Computed values

When Hf2Si in I4/mcm, no. 140 is calculated with LDA, the average DOS within approximately ±0.4 eV of the Fermi level is 0.480 states/eV per atom.
We ran PBEsol on the Fe_{Pt} defect (site 2 of 5) in VPt12Pd3 in P4/mmm, no. 123 (4.17% Fe) and found that its cell length a is 3.895 Å, its unit-cell parameter c is 15.48 Å, its mean dopant-site bond length (CN = 12) is 2.727 Å and its change in cell volume per atom is -0.407 %.
When P substituting for Se (site 2 of 2) in Sn4PtS8Se2 in Cm (1 in 4) is calculated with vdW-DF-cx, the calculated maximum gap around the Fermi energy is 0.670 eV and the calculated HOMO-LUMO energy gap ΔE_HL is 0.000 eV.
When the (010) surface of Ag3MnF7 in Cm (3.5 Å film) is calculated with HSE06 (remark: doubtful: this k-mesh is coarse for a metal), the ionization energy is 7.59 eV.
When the Hg_{In} defect (site 1 of 2) in In3AlP2As2 in Amm2, no. 38 (16.7% Hg) is calculated with vdW-DF-cx, the calculated HOMO-LUMO energy gap ΔE_HL is 0.000 eV.
When SrPdTe in P-6m2 is calculated with PBEsol (remark: without LO-TO splitting), the highest Γ-point phonon frequency is 165 cm^-1.
We ran HSE06 on TaW2MoP4 (11-20) in P-6m2, no. 187 (4.8 Å film) and found that its calculated energy band gap is 0.00 eV.
When ordered CdS0.75Se0.25 (010) in C2/m, no. 12 (3.9 Å film) is calculated with BEEF-vdW, the calculated direct band gap is 1.043 eV.
We ran r2SCAN on ScGaAl (001) in Pnma, no. 62 (7.9 Å film) and found that its average DOS within approximately ±0.2 eV of the Fermi level is 0.518 states/eV per atom.
We ran rVV10 on NaAgTeI6 in R3, no. 146 and found that its harmonic average of the effective mass of holes over crystal directions is 0.990 m_e, its arithmetic mean of the Voigt and Reuss shear moduli is 7.56 GPa, its Young's modulus E in the Hill approximation is 19.90 GPa, its maximum zone-centre phonon frequency ω_max of the modelled cell is 155.6 cm^-1, its ΔE_mix vs. R-3 Ag2TeI6 and R-3 Na2TeI6 is 2.422 meV atom⁻¹ and its Poisson's ratio from the Hill-averaged bulk and shear moduli is 0.316.
When BaGe7As3P9 in P1 is calculated with r2SCAN, the ΔE_mix vs. R-3 BaGe7P12 and R-3 BaGe7As12 is 8.077 meV atom⁻¹.
When the (010) surface of Mg2ScSn3 in Cmmm (7.1 Å film) is calculated with r2SCAN, the average nearest-neighbor distance ⟨d_NN⟩ is 3.089 Å, the distance between the top and bottom atomic planes of the slab is 4.798 Å and the separation of the closest pair of atoms is 3.089 Å.
When Tl2PbI4 in C2/m, no. 12 is calculated with PBEsol, the min. optical phonon freq. at Γ (imag. as negative) is 23.28 cm^-1.
We ran r2SCAN+rVV10 on WRuNi2 in I-4m2, no. 119 and found that its average DOS within approximately ±0.4 eV of the Fermi level is 0.910 states/eV per atom.
We ran PBEsol+D3(BJ) on a two-dimensional structure of Li2TeCl6 in P-31m, no. 162 (1 layer) and found that its ionization energy is 7.26 eV.
We ran r2SCAN+D3(BJ) on ScRhPtSn (100) in I-4m2, no. 119 (6.3 Å film) and found that its WF is 4.01 eV.